First-principles data

Formula; Symmetry; Method; Average bond length from Sn to its 12 closest atoms [angstrom]; Average bond length from Al to its 12 closest atoms [angstrom]
Cd₂Ir₂AlSn₃; Cm; r2SCAN meta-GGA; 3.086; 3.002